First-principles data

formula; space group; system; theory; remark; a_iso(²⁷Al) [MHz]; ²⁷Al dipolar hyperfine coupling b (A∥ = a_iso + 2b) [MHz]
α-aluminum oxide; R-3c; Ca-on-Al substitution, charge 0, spin 1/2, about C1 symmetry, nucleus: Al with 6 O at 1.85 to 1.97 Å, 2.85 Å from the atom with the most spin; PBEsol on HSE06 geometries; the isotropic part lacks core polarization; -9.06; 0.59
wurtzite AlN; P63mc; Mn on Al's site, charge -1, spin 5/2, about C3v symmetry, nucleus: Al with 4 N at 1.85 to 1.90 Å, 3.09 Å from the atom with the most spin, mean of 3 alike; HSE06; the isotropic part lacks core polarization; 2.48; 0.65